substitutional W on one Si site 2.7 Å below the Si-terminated IrSi(011) surface (axes b < a < c) was studied in rev-vdW-DF2 (remark: this method missed its lab check on pure metals; a whole plane shifted sideways, so it may depend on the slab's size), where its substitution energy (W taken from solid W, Si returned to solid Si) equals 1.92 eV.

H2O2-mediated Si–O bond scission in the SiO2 model cluster Si(OH)2F-OSi(OH)3 in water without cleavage of the etchant's O–O bond (3 further explicit waters, etchant at 1 mol/L, associative path) was studied in LC-ωPBE-D3(BJ)/SMD//B3LYP-D4 (remark: this method missed its lab check), where its Gibbs energy of the reactant complex relative to the separated reactants (25 °C) equals 16.2 kJ/mol, its Gibbs energy of the first transition state relative to the separated reactants (Si-O forms and H transfer, 25 °C) equals 48.7 kJ/mol, its Gibbs energy of the first intermediate relative to the separated reactants (adduct, 25 °C) equals 48.7 kJ/mol, its Gibbs energy of the second transition state relative to the separated reactants (H transfer, 25 °C) equals 73.9 kJ/mol, its Gibbs energy of the second intermediate relative to the separated reactants (adduct, 25 °C) equals 75.7 kJ/mol and its Gibbs energy of the third transition state relative to the separated reactants (Si-O breaks, 25 °C) equals 82.4 kJ/mol.

Within ωB97M-V//ωB97X-D3(BJ), the fragmentation pathway [C2H3F]⁺ → C2H3 + [F]⁺ (gas phase) (parent molecule: fluoroethylene) (remark: not checked against measurements) is found to have a dissociation energy at 0 K of 12.70 eV.

gaseous NHMe (name: methylaminyl radical) was studied in ωB97M-V//ωB97X-D3(BJ) (remark: spin-contaminated), where its N 2p share of the orbital emptied by vertical ionization equals 81 %, its H 1s share of the orbital emptied by vertical ionization equals 13 %, its C 2p share of the orbital emptied by vertical ionization equals 4 % and its root-mean-square radius of the orbital emptied by vertical ionization equals 1.2 Å.

Within PBEsol ΔSCF on r2SCAN+rVV10 geometries, an O atom (bonded to C, and to Zr of the surface) of intact adsorbed acetic acid on hydroxylated monoclinic ZrO2(-111), with 4.5 bridging OH per nm² (coverage 0.75 per nm²) (remark: not checked against measurements; at best metastable, as a reacted form is lower; a bond of the surface opens) is found to have a core-level O 1s binding-energy shift (relative to O bonded to C in gaseous AcOH) of -1.38 eV.

The reaction [C6H6N]* + RuCp2 → C5H5* + [C6H6N]Ru(C5H5) (RuCp2 = bis(cyclopentadienyl)ruthenium) at a full inhibitor layer of aniline (bound by aniline → C6H6N* + ½ H2; 5.4 per nm²), less one molecule per cell, on clean (111) surface of copper (1.48 nm² cell, gas at 10 Pa) was studied in transition-state theory on rev-vdW-DF2//r2SCAN+rVV10 (remark: not checked against measurements; a higher saddle may lie on the way; a lower path may exist; an inhibitor lifts off the surface, over an unknown barrier; from a constrained structure, not a true saddle; with estimated vibrations), where its log10 of the rate constant of the reaction from the adsorbed state in s⁻¹ (250 °C) equals -26.6.

Within scalar-relativistic r2SCAN, an isolated neutral As–Br atom pair (lowest electronic state found, spin-unrestricted) is found to have a net number of unpaired spins (0.25 Å apart) of 2, a net number of unpaired spins (0.3 Å apart) of 0.00, a net number of unpaired spins (0.35 Å apart) of 0.00, a net number of unpaired spins (0.4 Å apart) of 0.00, a net number of unpaired spins (0.45 Å apart) of 0.00 and a net number of unpaired spins (0.5 Å apart) of 0.00.

The reaction Hf(acac)* + F* + Hacac(g) → Hf(acac)2* + HF(g) at a top Hf atom (originally bonded to 5 F and 1 O) on amorphous HfO2 surface with an F coverage of 6.7 nm⁻² (1.19 nm² cell) was studied in HSE06-D3(BJ)//r2SCAN+rVV10 (remark: not checked against measurements; a state may be metastable; crowded by its periodic images; one patch of a glass that a learned potential made; the surface is metastable, as it has a lower form), where its reaction energy of the ligand's uptake equals -0.23 eV.

Au_{Si} in quartz (silica) in P3221 (charge +1, spin 1, about C1 symmetry, nucleus: O with 1 Si at 1.67 Å and 1 Au at 1.89 Å, 1.89 Å from the atom with the most spin, mean of 2 alike) was studied in PBEsol on HSE06 geometries, where its isotropic ¹⁷O hyperfine coupling a equals -4.05 MHz, its axial ¹⁷O hyperfine coupling b (A∥ = a + 2b) equals -23.2 MHz, its quadrupole coupling eQVzz/h of ¹⁷O equals -7.18 MHz and its net spin on the atom (in its Voronoi cell) equals 0.299 electrons.

Within LAK on r2SCAN geometries, an O atom (bonded to 3 Ga; 2.65 Å from the defect) at an O vacancy holding one H (charge +1; as H on metal; the missing O was bonded to 2 In and 2 Ga; nearest metals In at 2.2 Å, Ga at 2.4 Å, Ga at 2.4 Å, In at 2.8 Å and Ga at 3.4 Å) in amorphous In-Ga oxide (In:Ga = 1:1) (remark: such values missed their lab check; a learned potential made the glass) is found to have a quadrupole coupling C_Q of ¹⁷O of 3.86 MHz.

Pca2₁ Hf0.5Zr0.5O2 with 6.25% Ge on the cation sites ((001) film at 0% biaxial strain, one quasi-random Hf15Zr15Ge2O64 cell, single domain, axis 1 the long one and 3 along the polarization as counted from fluorite) was studied in r2SCAN+rVV10 (remark: not checked against measurements), where its elastic constant C11 equals 316 GPa, its elastic constant C22 equals 387 GPa, its elastic constant C33 equals 390 GPa, its elastic constant C23 equals 133 GPa, its elastic constant C13 equals 95 GPa and its elastic constant C12 equals 122 GPa.

the gas-phase dissociative ionization e⁻ + SiCl2(NiPr2) → SiCl2 + NiPr2⁺ (rearranged) + 2 e⁻ was studied in B2GP-PLYP-D3(BJ)//ωB97X-D3(BJ) (remark: not checked against measurements), where its thermochemical threshold energy at 0 K equals 7.32 eV.

Se on O's site in ZnInGaO4 in R3m (ordered model, (1 Ga + 3 Zn)-coordinated O site, neutral, 1e20 defects/cm³, averaged over directions) was studied in PBEsol (partly with r2SCAN force constants) + T-matrix and Boltzmann transport (remark: the same calculation in r2SCAN missed its lab check; the real, disordered material conducts heat much less well), where its lattice thermal conductivity at 300 K (with only the defect's mass change) equals 21.5 W/(m K) and its lattice thermal conductivity at 300 K (with only the defect's force-constant change) equals 19.8 W/(m K).

Within ωB97M-V with measured sublimation enthalpies, the reaction RuCl2(CO)3(g) + CH3OH(g) → Ru(s) + HCHO(g) + 3 CO(g) + 2 HCl(g) (remark: this method missed its lab check) is found to have a reaction enthalpy at 298 K of 1.59 eV.

4H-SiC (P63mc) with In on 2.08% of the C sites (1.0×10²¹ cm⁻³) (periodic array of neutral dopants, site beside 4 Si (hexagonal), at the undoped r2SCAN lattice, site symmetry 3m, no spin-orbit coupling) was studied in TASK on r2SCAN geometries (remark: not checked against measurements; another form is close in energy, and other methods may prefer it), where its dopant scattering potential for holes (rms matrix element times cell volume, between states 0.68 Å⁻¹ apart and 0.26 eV from the band edge) equals 47 eV Å³.

gaseous SiH3Cl (name: chlorosilane) was studied in binary-encounter-Bethe (BEB) theory on Hartree-Fock orbitals with an ωB97M-V threshold, where its peak total electron-impact ionization cross section equals 7.47 Å².

Within optB88-vdW//rev-vdW-DF2, CH3NC(CH3)NC* → CH2NC(CH3)NC* + H* on Co/Si-terminated CoSi(100) (remark: not checked against measurements) is found to have a reaction energy (each species adsorbed separately) of 0.33 eV.

Within ωB97M-V//ωB97X-D3(BJ), the gas-phase dissociation Mo(C6H6)⁺ → Mo⁺ + C6H6 (remark: not checked against measurements) is found to have a dissociation energy at 0 K of 2.20 eV.

Ba_{Si} in beta-silicon nitride was studied in HSE06 hybrid DFT (remark: the host's gap may be too narrow), where its transition level above valence band (-1/-2) equals 2.23 eV and its transition level below conduction band (-1/-2) equals 3.54 eV.

An O atom (bonded to 3 In and 1 Ga; 2.81 Å from the defect) at an O vacancy holding one H (charge -1; as H on metal; the missing O was bonded to 3 In and 1 Ga; nearest metals In at 2.0 Å, Ga at 2.1 Å, In at 2.5 Å, In at 3.3 Å and In at 3.6 Å) in amorphous In-Ga mixed oxide with a molar In-to-Ga ratio of 3:1 was studied in LAK on r2SCAN geometries (remark: such values missed their lab check; a learned potential made the glass; it may ionize in a larger cell; metals trap two of the electrons, and in HSE06 such forms are almost never as stable as charge +1; includes a lasting rearrangement of the glass), where its quadrupole coupling C_Q of ¹⁷O equals 2.49 MHz.

Be_{In} in cubic indium arsenide in F-43m (charge -1, no free-carrier scattering, 1e20 defects/cm³) was studied in PBEsol (partly with r2SCAN force constants) + T-matrix and Boltzmann transport (remark: the same calculation in r2SCAN missed its lab check on dopants that give free carriers; the defect's scattering is probably a little low; the host's gap nearly or wholly closes in this functional), where its mean phonon-defect scattering rate from the force-constant change alone (0.5 THz) equals 0.043 ns⁻¹, its mean phonon-defect scattering rate from the force-constant change alone (1 THz) equals 1.7 ns⁻¹, its mean phonon-defect scattering rate from the force-constant change alone (1.5 THz) equals 38 ns⁻¹ and its mean phonon-defect scattering rate from the force-constant change alone (2 THz) equals 37 ns⁻¹.

CpH adsorbed on Rh(211) was studied in optB88-vdW//rev-vdW-DF2 (remark: the same calculation in rev-vdW-DF2 missed its lab check on binding energies), where its harmonic free energy of adsorption at 10 Pa (200 °C) equals -1.35 eV, its harmonic free energy of adsorption at 10 Pa (300 °C) equals -1.07 eV and its harmonic free energy of adsorption at 10 Pa (400 °C) equals -0.80 eV.

Within r2SCAN with HSE06 band edges, P_{N} in ScAl7N8 in Cm (an ordered alloy, on the 2a site with 4 Al neighbours at a mean 1.94 Å, in the growth that favours it most, with chemical potentials relative to the elements of -2.08 eV for P and -3.05 eV for N) (remark: the host itself is unstable; the chemical potentials are unsure; not checked against measurements) is found to have a formation energy with Fermi level at valence band top (charge +2) of 0.30 eV, a formation energy with Fermi level at valence band top (charge 0) of 2.18 eV, a formation energy with Fermi level at valence band top (charge -2) of 13.73 eV and a formation energy with Fermi level in mid gap of 2.18 eV.

Within a collision-limit estimate on CCSD(T)//PBE0-D3(BJ) with Lindemann falloff, the gas-phase reaction Ru(CH2CHCHCH2)(PhEt) → Ru(CH2CHCHCH2) + PhEt (PhEt: ethylbenzene) (remark: not checked against measurements) is found to have a log10 of an upper bound on the rate constant in s⁻¹ (300 °C, in 100 Pa of N2) of -10.8.

the aqueous-phase HCl attack that cleaves the Zr–O bond of the Zr-silicate model cluster Zr(OH)3-OSi(OH)3 (3 further explicit waters, etchant at 1 mol/L, its parts already together, a path on which the metal first binds the new group) was studied in ωB97M-V/SMD//B3LYP-D4 (remark: this method missed its lab check; the vibrations don't confirm a saddle; includes the metal's uptake of water; the metal may hold too few waters; forms with a further bridge, which can be much lower, were left out), where its Gibbs energy of the third transition state relative to the separated reactants (Zr-O breaks, 25 °C) equals -9.9 kJ/mol.

vacancy-compensated Co-doped Pca2₁ ZrO2, Co on 6.25% of cation sites and vacancies on 3.12% of O sites (stress-free, one quasi-random Zr30Co2O62 cell) was studied in HSE06 hybrid DFT, where its mean static permittivity (at fixed strain) equals 24.5, its static permittivity along the long axis a (at fixed strain) equals 20.6, its static permittivity along b (at fixed strain) equals 25.5 and its static permittivity along the polar axis c (at fixed strain) equals 27.3.

Within r2SCAN-D4//ωB97X-D3(BJ), dissociative ionization of gaseous Zn(GeH3)Cl by electron impact to give ZnCl + GeH3⁺ + 2 e⁻ (remark: not checked against measurements) is found to have a thermochemical threshold energy at 0 K of 11.04 eV.

Within r2SCAN meta-GGA, an O atom (neighbours Ga at 2.02 Å (which has 6 O), In at 2.14 Å (4 O), In at 2.27 Å (5 O), In at 2.32 Å (4 O); 2.91 Å from the defect) at an O vacancy (charge +1; the missing O was bonded to 4 In; nearest metals In at 1.9 Å, In at 2.3 Å, In at 2.5 Å, In at 2.7 Å and In at 3.6 Å) in amorphous In-Ga-Zn oxide (In:Ga:Zn = 2:1:1) (remark: not checked against measurements; a learned potential made the glass; this form is never the stable one in HSE06) is found to have an isotropic ¹⁷O hyperfine coupling of -37.4 MHz, a principal ¹⁷O hyperfine value (smallest in size) of -28.8 MHz, a principal ¹⁷O hyperfine value (middle in size) of -29.1 MHz and a principal ¹⁷O hyperfine value (largest in size) of -54.3 MHz.

Within PBE0-D3(BJ)//ωB97X-D3(BJ), the bimolecular gas-phase exchange MoO2I2 + Si2H6 → MoH(O)2I + SiH3SiH2I (remark: not checked against measurements) is found to have a reaction enthalpy at 298 K of 55.2 kJ/mol.

Within r2SCAN + a Boltzmann size-effect model, half-Heusler MgPdSb in F-43m ((110) top surface, current in that plane and perpendicular to [1-10], single crystal with fully diffuse surfaces) (remark: not checked against measurements; its bulk resistivity comes from a calculation that missed its lab check) is found to have a thin-film resistivity at 295 K (5 nm thick) of 18.8 μΩ cm, a thin-film resistivity at 295 K (10 nm thick) of 14.9 μΩ cm and a thin-film resistivity at 295 K (20 nm thick) of 12.7 μΩ cm.

Within B2GP-PLYP-D3(BJ)//ωB97X-D3(BJ), the TiCl⁻ + I dissociation channel of electron attachment to an isolated TiClI molecule (remark: not checked against measurements) is found to have a thermochemical threshold energy at 0 K of 2.57 eV.

SiHCl adsorbed on Si-terminated HfSi(210) (axes b < c < a) was studied in optB88-vdW//rev-vdW-DF2 (remark: the same calculation in rev-vdW-DF2 missed its lab check), where its formation energy (against SiH4(g), HCl(g) and H2(g)) equals -1.79 eV.